Q: What does rev-vdW-DF2//r²SCAN+rVV10 give for bis(ethylcyclopentadienyl)ruthenium adsorbed on a full inhibitor layer of N,N-dimethylaniline (bound by PhNMe2 → C8H10N* + ½ H2; 1.9 per nm²), less one molecule per cell, on clean ruthenium (0001) surface (lateral cell area: 1.57 nm²) (remark: not checked against measurements)?
A: The molecular adsorption energy (negative if bound) is -0.88 eV.

Q: What does LC-ωPBE-D3(BJ)/SMD//B3LYP-D4 give for HCl-induced Ge–O bond rupture in the germanium model cluster GeH2(GeH3)–OH in aqueous media (1 M pre-complexed etchant, +3 explicit H2O, associative route) (remark: this method missed its lab check)?
A: The G(reactant complex) − G(separated reactants) at 25 °C is 9.7 kJ/mol, the Gibbs energy change at 25 °C on going from the separated reactants to transition state 1 (Ge-Cl formation accompanied by 2 H transfers) is 23.4 kJ/mol, the Gibbs free energy of the intermediate (adduct) relative to the separated reactants at 25 °C is -3.9 kJ/mol and the Gibbs free energy change from the separated reactants to the product complex at 25 °C is -3.3 kJ/mol.

Q: What does scalar-relativistic Hartree-Fock give for an isolated pair of neutral K and Zr atoms (lowest electronic state found, spin-unrestricted) (remark: unlike r2SCAN's)?
A: The 2M_S at R = 0.25 Å is 3, the 2M_S at R = 0.4 Å is 3, the 2M_S at R = 0.45 Å is 3, the 2M_S at R = 0.5 Å is 3 and the 2M_S at R = 0.7 Å is 3.

Task: estimate the B2GP-PLYP-D3(BJ)//ωB97X-D3(BJ) result for the gas-phase dissociative electron attachment e⁻ + CHF2CHF → CHF2⁻ + CHF (parent molecule: 1,2,2-trifluoroethyl radical) (remark: not checked against measurements).
Answer: thermochemical onset at 0 K 3.19 eV

Q: What does r2SCAN give for Cl segregated at the Σ9 (114)[1-10] symmetric tilt grain boundary in fcc Rh (most compressed Rh substitutional site, solute coverage 1/1.23 nm⁻²) (remark: this method missed its lab check)?
A: The energy of the segregated solute minus that of the solute on a substitutional site in bulk Rh is -0.51 eV.

Q: What does r²SCAN-D4//PBE0-D3(BJ) give for the gas-phase reaction Al(CH3)Cl2 → AlCl + CH3Cl (remark: the same calculation in ωB97M-V missed its lab check on main-group barriers; the program warned about an electronic state)?
A: The ΔH‡(298 K), single step is 415.6 kJ/mol.

Q: What does detailed balance with unit sticking on r²SCAN+rVV10//rev-vdW-DF2 give for CO on the Ni/Si-terminated NiSi(010) surface (b < a < c setting) (remark: the same calculation in rev-vdW-DF2 missed its lab check on binding energies)?
A: The log10 k_des(200 °C) in s⁻¹ is 1.9, the log10 k_des(300 °C) in s⁻¹ is 4.3 and the log10 k_des(400 °C) in s⁻¹ is 5.9.

Task: estimate the PBE0-D3(BJ)/SMD//B3LYP-D4 with no outer waters and a literature proton hydration energy result for the aqueous equilibrium [Al(C2H5O7P2)(H2O)4] ⇌ [Al(C2H5O7P2)(OH)(H2O)3]⁻ + H⁺ (ligand, in any protonation state: 1-hydroxyethane-1,1-diphosphonate) (remark: the same calculation in ωB97M-V/SMD missed its lab check; the method's mean absolute error on like measurements is 4.1 log units).
Answer: acid ionization constant (pK_a) at 25 °C 5.8

Task: estimate the HSE06 on r²SCAN geometries result for a Ga atom (neighbours O at 1.83, 1.86, 1.88 and 1.89 Å; nearest metal Ga at 3.10 Å; 2.83 Å from the defect) at interstitial H (charge 0; as H on metal; nearest metals Zn at 1.8 Å, Ga at 2.5 Å, Ga at 2.6 Å, Ga at 2.8 Å and Zn at 2.9 Å) in InGaZnO4 in the amorphous state (remark: a learned potential made the glass; the structure isn't a minimum in HSE06; this form is never the stable one in HSE06).
Answer: s contribution to the local spin moment in the PAW sphere -0.001 electrons, p component of the local spin magnetization in the PAW sphere -0.002 electrons and l = 2 spin population in the atom's PAW augmentation sphere 0.000 electrons

Task: estimate the DD-PBE0 result for substitutional F on the O site in amorphous In-Ga-O (In:Ga = 1:2) (at an O site with original bond lengths of 1.90, 1.90 and 1.97 Å (Ga–O) and 2.54 Å (In–O)) (remark: a learned potential made the glass; not checked against measurements; one site in one model).
Answer: reaction energy for filling the oxygen vacancy with ½F2 (charge state 0 → +1, Fermi level at the CBM, negative if favorable) -4.19 eV and reaction energy for filling the oxygen vacancy with ½F2 (charge state +2 → +1, Fermi level at the CBM, negative if favorable) -5.07 eV

Task: estimate the PBE0-D3(BJ) result for the gas-phase reaction AsCl2(OEt) → AsCl2 + OEt (remark: not checked against measurements).
Answer: reaction enthalpy for bond cleavage at 298 K 292.3 kJ/mol and molar reaction entropy Δ_rS_m at 298 K and 1 bar 190 J/(mol K)

Task: estimate the ωB97M-V//ωB97X-D3(BJ) result for CS2⁺ → S⁺ + CS in the gas phase (remark: not checked against measurements).
Answer: energy of dissociation at 0 K 5.02 eV

Q: What does r²SCAN+rVV10 give for a Pca2_1 ZrO2 (100) slab in vacuum (8 cation layers) (without surface passivation, polar axis along [001]) (remark: this method missed its lab check)?
A: The interlayer relaxation between cation layers 1 and 2 relative to the bulk (numbered from the surface, averaged over both faces) is 1.3 %, the interlayer relaxation between cation layers 2 and 3 relative to the bulk (numbered from the surface, averaged over both faces) is 0.8 %, the interlayer relaxation between cation layers 3 and 4 relative to the bulk (numbered from the surface, averaged over both faces) is 0.4 % and the interlayer relaxation between cation layers 4 and 5 relative to the bulk (numbered from the surface, averaged over both faces) is 0.3 %.

Task: estimate the r²SCAN+rVV10 result for N2/Si0.5Ge0.5(100)-p(2×2), bare surface, buckled dimers (molecular adsorption, coverage 0.82 nm⁻²) (remark: one random arrangement of the alloy).
Answer: net atoms-in-molecules (Bader) charge on the adsorbate -0.32 e and ΔE_vac on adsorption -0.16 eV

Q: What does RPBE on r²SCAN+rVV10 geometries give for Ru single atom + V_S(top) + V_S(bottom), same column, in free-standing 1H-WS2 monolayer (remark: the same calculation in r2SCAN+rVV10 missed its lab check; the saddle is unconfirmed)?
A: The energy of the transition state for crossing the sheet, with the free atom as zero is -0.07 eV and the energy relative to an adatom on the pristine sheet at the transition state for passing through is 1.86 eV.

Task: estimate the ωB97M-V/C-PCM//B3LYP-D4 result for HF2⁻-induced splitting of SiF3-OSi(OH)F2 (SiO2 model cluster) at its Si–O bond under aqueous conditions (3 extra explicit H2O, [etchant] = 1 M, associative pathway) (remark: this method missed its lab check; the change with temperature is unreliable).
Answer: log10 of the Eyring rate constant per bond (s⁻¹) at 80 °C and 1 M etchant 9.3

Task: estimate the r²SCAN+rVV10//rev-vdW-DF2 result for the reaction AlI* → Al* + I* on Al/Ni-terminated NiAl(110) precovered with 3.2 I per nm² (simulation cell of 0.94 nm² in the surface plane) (remark: the same calculation in rev-vdW-DF2 missed its lab check on clean surfaces' barriers; the barrier may be too high, as the path starts above the reactants' lowest state; an earlier saddle may be higher).
Answer: E_a from the adsorbed reactant 1.63 eV, reverse reaction barrier with respect to separately adsorbed products 0.99 eV and transition-state destabilisation relative to the clean surface, both energies referenced to the gas (positive = less stable) 0.62 eV

Task: estimate the transition-state theory with Eckart tunneling on r²SCAN-D4//ωB97X-D3(BJ) result for the gas-phase silylation reaction Nb(CH3)3Cl2 + Si2H6 → Nb(SiH3)(CH3)3Cl + SiH3Cl (remark: not checked against measurements).
Answer: log10 k_HPL at 100 °C (k in cm³/molecule/s) -40.5, log10 k_HPL at 200 °C (k in cm³/molecule/s) -35.2, log10 k_HPL at 300 °C (k in cm³/molecule/s) -31.7 and log10 k_HPL at 400 °C (k in cm³/molecule/s) -29.2

Task: estimate the PBEsol ΔSCF on r²SCAN+rVV10 geometries result for an Al atom (bonded to 3 Cl, and to Cl of the surface) of intact adsorbed AlCl3 on 2×1-reconstructed Si(100) slab with both atoms of every dimer singly Cl-terminated (surface coverage 0.85 nm⁻²) (remark: its lab check passed, but had no case like this; its calibration, in a metal, may not carry over).
Answer: binding energy E_b of the aluminum 2p3/2 level with respect to the vacuum level of the surface without adsorbates (calibrated to one measured line) 80.10 eV

Q: What does HSE06 give for Ru_{Al} in AlSb (chemical potentials referenced to the elemental phases) (remark: a hybrid suits this metal reservoir poorly; not checked against measurements)?
A: The ΔH_f (E_F = E_VBM + E_g/2) is 2.38 eV, the equilibrium charge state for a mid-gap Fermi level is 0.00 e, the charge-state +1 formation energy (E_F at the VB maximum) is 1.87 eV, the charge-state 0 formation energy (E_F at the VB maximum) is 2.38 eV, the charge-state -1 formation energy (E_F at the VB maximum) is 3.46 eV and the charge-state -2 formation energy (E_F at the VB maximum) is 4.63 eV.

Q: What does HSE06-D3(BJ)//r²SCAN+rVV10 give for the etch step (*O)3Si(OH) + HF(g) + H2O(g) → (*O)2SiF(OH) + *OH + H2O(g) (HF breaking the Si-O back bond, with H2O as the proton's relay) on α-cristobalite SiO2(101) with 4.9 single silanols per nm² (1.63 nm² cell) (remark: r2SCAN+rVV10 missed its lab check on barriers; a better way to the gas may need less)?
A: The effective barrier including desorption, defined as the largest rise from any state to a later state is 1.34 eV.

Q: What does LAK on r²SCAN geometries give for an In atom (bonded to 5 O at 2.09 to 2.17 Å) in a-In-Ga-O (cation ratio In:Ga = 1:1) (quenched structure 4, no defects) (remark: such values missed their lab check, which had only other elements; a learned potential made the glass)?
A: The ¹¹⁵In NQCC (C_Q) is 250 MHz.

Task: estimate the r2SCAN result for the H_{i}–Y_{Zr} pair in ordered Hf0.5Zr0.5O2 (space group Pc) (polar o-phase, (001) planes stacked Hf/Zr/Hf/Zr, q = 0) (remark: such values missed their lab check).
Answer: initial-state O 1s core-level binding energy shift relative to the pristine crystal for an atom 1.4 Å from the defect center 1.58 eV, initial-state O 1s core-level binding energy shift relative to the pristine crystal for an atom 1.8 Å from the defect center -0.16 eV, initial-state O 1s core-level binding energy shift relative to the pristine crystal for an atom 2.1 Å from the defect center -0.16 eV, initial-state O 1s core-level binding energy shift relative to the pristine crystal for an atom 2.5 Å from the defect center 0.06 eV, initial-state O 1s core-level binding energy shift relative to the pristine crystal for an atom 2.6 Å from the defect center -0.38 eV and initial-state O 1s core-level binding energy shift relative to the pristine crystal for an atom 2.8 Å from the defect center -0.21 eV

Task: estimate the rev-vdW-DF2 on r²SCAN+rVV10 geometries result for individual W atom on a substrate-free, vacancy-free h-BN single layer (remark: the same calculation in r2SCAN+rVV10 missed its lab check).
Answer: E_bind at the most favourable binding site, free-atom reference, positive when bound 0.35 eV and energy of the transition state for crossing the sheet, with the free atom as zero 3.18 eV

Task: estimate the r²SCAN+rVV10 result for a suspended 3-cation-layer-thick membrane cut parallel to the (110) plane of polar orthorhombic HfO2 (Pmn2_1) (Miller indices referred to a 3.4 × 5.1 × 3.8 Å cell, clean surface) (remark: not checked against measurements).
Answer: surface energy per unit area (mean of both faces) 1.7 J m-2, energy above the bulk monoclinic (P21/c) polymorph 912.8 meV per cation, energy of the parent bulk crystal relative to the bulk monoclinic (P21/c) phase 109.9 meV per cation and magnitude of the vacuum-level step across the film 0.00 eV

Q: What does DLPNO-CCSD(T)/CBS//B3LYP-D4 plus ωB97M-V/SMD solvation give for Si-Si bond oxidation in an aqueous medium with HO2⁻ as the oxidant (silicon represented by a SiH(OH)2-SiH3 cluster) (multistep oxidation in 1 M etchant with 3 extra explicit solvent waters) (remark: this method missed its lab check)?
A: The G(reactant complex) − G(separated reactants) at 25 °C is -13.1 kJ/mol, the ΔG_TS1 relative to the sum of the isolated reactants (Si–O bond making, T = 25 °C) is 18.0 kJ/mol, the Gibbs free energy of the intermediate (adduct) relative to the separated reactants at 25 °C is -2.2 kJ/mol, the second transition-state free energy at 25 °C for silicon–oxygen bond formation with hydrogen transfer and cleavage of the Si–Si and O–O bonds, referenced to infinitely separated reactants is 8.0 kJ/mol and the Gibbs free energy change from the separated reactants to the product complex at 25 °C is -564.0 kJ/mol.

Task: estimate the r2SCAN result for a Ga atom (bonded to 5 O; 3.85 Å from the defect) at an O vacancy (charge +2; the missing O was bonded to 1 Ga and 2 Zn; nearest metals Zn at 2.4 Å, Ga at 2.5 Å, Zn at 2.7 Å, Zn at 3.0 Å and Zn at 3.4 Å) in amorphous phase of In-Ga-Zn-O with 5:1:3 cation stoichiometry (remark: such values missed their lab check; a learned potential made the glass; includes a lasting rearrangement of the glass).
Answer: ⁷¹Ga quadrupole coupling C_Q (eQV_zz/h) -28.4 MHz and EFG asymmetry parameter η 0.32

Q: What does r²SCAN on r²SCAN+rVV10 geometries give for intact adsorbed MoOCl4 on bare Cu(111) (coverage 1.14 per nm²) (remark: at best metastable, as a reacted form is lower)?
A: The WF after adsorption is 5.26 eV.

Task: estimate the scalar-relativistic ωB97M-V result for a single gas-phase pair of neutral Y and Ag atoms (pair energy minus the sum of the isolated-atom energies, lowest state found) (remark: not checked against measurements).
Answer: E_int at R = 0.7 Å 912.4 eV, E_int at R = 0.8 Å 546.6 eV, E_int at R = 0.9 Å 327.9 eV, E_int at R = 1 Å 201.6 eV, E_int at R = 1.1 Å 127.2 eV and E_int at R = 1.2 Å 81.95 eV

Q: What does DD-r²SCAN + one-dimensional multiphonon theory with HSE06 coupling give for Li on In's site in zinc-blende InP (space group F-43m) (net spin 1 μB at charge -1 and 0 μB at charge -2) (remark: from an extrapolated curve; near or past the s-wave limit, so it only shows fast capture; such values missed their lab check badly, and real capture can be far faster)?
A: The direct NMP hole capture cross section, 300 K, charge state -2 is 1.2e-13 cm².

Q: What does r2SCAN give for a Si dangling bond (backed by three Si) near the interface of Al2O3 on Si(001) (0.9 Å into the Si from interface 1, the upper (001) face of Si against Al2O3, Fermi level at the VBM of Si, against H2 molecules) (remark: one site in one model; not checked against measurements)?
A: The E_form(q = +1) with respect to the H-passivated site is 1.02 eV, the E_form(q = 0) with respect to the H-passivated site is 0.82 eV and the E_form(q = -1) with respect to the H-passivated site is 1.20 eV.

Q: What does r²SCAN-D4//ωB97X-D3(BJ) give for the gas-phase dissociation InMe(NCO) → In(NCO) + CH3 (remark: not checked against measurements)?
A: The bond dissociation energy (BDE) at 0 K is 0.63 eV.